corundum (Al2O3), cobalt incorporated on the aluminum sublattice (Co_Al), charge -2, spin 1, about C3 symmetry, nucleus: Co with 6 O at 2.04 to 2.18 Å, part of the defect and with the most spin
functional: HSE06
remark: not checked against measurements
C_Q(⁵⁹Co): 5.52 MHz
EFG asymmetry parameter η: 0.00